r2SCAN run on Hg7Se3Te4 in R3m, no. 160 finished: minimum optical phonon frequency ω_min at the Γ point (imaginary modes negative) = 12.67 cm^-1
SevenNet-0+D3(BJ) (machine-learned potential) run on SrCaI4 in P2/m, +2% biaxial strain in the (100) plane finished: minimum optical phonon frequency ω_min at the Γ point (imaginary modes negative) = 28.32 cm^-1
r2SCAN run on GeSiCSn in Cc, at 5 GPa finished: minimum optical phonon frequency ω_min at the Γ point (imaginary modes negative) = 100.9 cm^-1
PBEsol run on InGa5P6 in R3 finished: minimum optical phonon frequency ω_min at the Γ point (imaginary modes negative) = 67.71 cm^-1
HSE06 run on Al2RuTi in F-43m, no. 216 finished: minimum optical phonon frequency ω_min at the Γ point (imaginary modes negative) = 193.9 cm^-1
r2SCAN run on AlB2-type Zn2Sc, (0001) in-plane biaxial strain of -1% finished: minimum optical phonon frequency ω_min at the Γ point (imaginary modes negative) = 119.3 cm^-1
HSE06+D3(BJ) run on GaInSe2I2 in Cm, no. 8, (010) in-plane biaxial strain of +0.75% finished: minimum optical phonon frequency ω_min at the Γ point (imaginary modes negative) = 31.58 cm^-1
HSE06 run on Al2Hg2MgBa in P-3m1, no. 164 finished: minimum optical phonon frequency ω_min at the Γ point (imaginary modes negative) = 33.68 cm^-1